ZnAuNiNb (P4mm) was studied in r2SCAN, where its plasma frequency ωp equals 6.14 eV, its square root of the mean-square Fermi velocity equals 5.66 ×10⁵ m/s, its ρ0 × λ equals 7.96 ×10⁻¹⁶ Ω m², its smallest intraband plasma frequency equals 4.49 eV, its largest principal value of ωp equals 6.82 eV and its resistivity scaling figure of merit ρλ for the best axis equals 6.65 ×10⁻¹⁶ Ω m². Ag5TlTe4 (Immm) was studied in r2SCAN+rVV10, where its n(Tl 6s) per atom summed over filled states equals 1.8, its centroid of the occupied Tl 6s PDOS (EF = 0) equals -5.22 eV, its n(Tl 6p) per atom summed over filled states equals 1.4, its n(Ag 4d) per atom summed over filled states equals 9.9, its centroid of the occupied Ag 4d PDOS (EF = 0) equals -4.27 eV and its n(Te 5s) per atom summed over filled states equals 1.8. Within r2SCAN, PtAu4 (I4/m) is found to have an avg. Bader charge (Pt) of -0.11 e and an avg. Bader charge (Au) of 0.03 e. Within r2SCAN, PuCeLi2Se4 (P2/m) is found to have a hull distance of 0.0 meV per atom, a cohesion energy of 4.40 eV/atom and a calculated density of 5.93 g cm⁻³.